Calculations on Fr2AsOClF4 (space group I4mm) with HSE06 yield a theoretical band gap Eg of 4.42 eV.
With HSE06, we obtain for Ta2WMoC2 (space group Pm, no. 6) a theoretical band gap Eg of 0.00 eV.
Calculations on B1 aluminium nitride (-1% isotropic strain within the (110) plane) with SG4 yield a theoretical band gap Eg of 4.47 eV. Experimentally, unstrained AlN (2H, P63mc) has a band gap of 6.2 eV (300 K).
With WC, we obtain for YRh2NiB (space group P4/mmm, no. 123) (+2% [100] uniaxial strain) a theoretical band gap Eg of 0.00 eV.
With PBEsol, we obtain for GeSi6C (space group P-42m, no. 111) a theoretical band gap Eg of 0.00 eV.
Calculations on AlBNAs (space group R3m, no. 160) (under biaxial strain of -3% in the (11-20) plane, other dimensions fixed) with HSE06 yield a theoretical band gap Eg of 0.76 eV.
With optPBE-vdW, we obtain for Cu3YAl2O6 (space group C2/m, no. 12) a theoretical band gap Eg of 1.94 eV.
With WC, we obtain for K4OCl2 (space group I4/mmm, no. 139) a theoretical band gap Eg of 1.15 eV.